amorphous InGaZnO4, O atom (neighbours Ga at 1.92 Å (which has 4 O), Ga at 1.94 Å (4 O), Zn at 1.99 Å (5 O), In at 2.28 Å (6 O); 2.47 Å from the defect) at an O vacancy (charge +2; the missing O was bonded to 2 In and 1 Ga; nearest metals Ga at 2.4 Å, In at 2.5 Å, In at 2.5 Å, Ga at 3.0 Å and Zn at 3.1 Å), broadening width 1 eV, energies corrected to reproduce the experimental peak in ZnO
functional: LAK with a full core hole on r2SCAN geometries
remark: such values missed their lab check; a learned potential made the glass
onset of the O K-edge absorption (where the cross-section reaches 0.25 Mb): 532.54 eV
centroid of the O K-edge absorption (over 528 to 548 eV): 538.88 eV
peak energy of the O K-edge absorption (1st of 3 peaks): 534.9 eV
peak energy of the O K-edge absorption (2nd of 3 peaks): 539.0 eV
peak energy of the O K-edge absorption (3rd of 3 peaks): 546.7 eV